First-principles data

Task: estimate the a learned potential (on structures that it relaxed and DFT didn't) result for MgCrF6 (R-3) (ion: Li, by: interstitial, directions: 1).
Answer: ML-potential diffusion barrier for interstitial lithium along the most favourable path 0.78 eV